Simulation summary

GGA-PBE run on HfTiSi4 (#22) finished: near-Fermi-level density of states (DOS, window half-width ≈ 0.2 eV) = 0.352 states/eV per atom
rVV10 run on Cd4S2TeSe (P4mm) finished: ΔH_f = -0.47 eV per atom